Computed values

Task: estimate the HSE06 result for orthorhombic TiCoIrAl in #47 (remark: doubtful: it includes the strain energy of another functional's geometry).
Answer: formation enthalpy -0.93 eV atom⁻¹

Task: estimate the vdW-DF2 result for trigonal In4P2AsSb in #156 (at 4 GPa).
Answer: lowest Γ-point phonon frequency excluding acoustic modes (imaginary reported as negative) 20.77 cm-1